{"compound": "HfN", "space_group": "Fm-3m", "system": "Si on N's site at the coherent twin boundary through the cations on (111)", "method": "RPBE on r2SCAN geometries", "remark": "not checked against measurements; the reference site may not be converged", "E_seg at the site nearest the fault plane, negative for binding [eV]": -0.375}
{"compound": "boron monoarsenide", "space_group": "F-43m", "system": "Ga solute atom at an B lattice site, coherent TB on (111),, rotational twin, charge state 0", "method": "r2SCAN (VASP)", "remark": "not checked against measurements", "E_seg at the site nearest the fault plane, negative for binding [eV]": -0.097}
{"compound": "hexagonal MoSi2(10-11) surface (Si-terminated) containing one Br-on-Mo point defect at a depth of 1.2 Å", "system": "off-site relaxation of Br", "method": "rev-vdW-DF2", "remark": "this method missed its lab check on pure metals; metastable, as the impurity lies lower away from the site; reference state: a host atom moved far off its site", "segregation energy E_seg with respect to the same type of site at a depth of 4.6 Å (negative if this site is favoured) [eV]": -4.70}
{"compound": "substitutional As on the Ti site 1.3 Å below the Si-terminated C49-TiSi2(021) surface", "system": "cell axes a < c < b, As moves off the lattice site on relaxation", "method": "r2SCAN+rVV10 on rescaled rev-vdW-DF2 geometries", "remark": "the same calculation in rev-vdW-DF2 missed its lab check on pure metals; the real surface would probably be partly covered by its own adatoms; metastable, as the impurity lies lower away from the site; reference state: metastable, as a structure with a displaced host atom lies lower", "segregation energy E_seg with respect to the same type of site at a depth of 4.5 Å (negative if this site is favoured) [eV]": -2.19}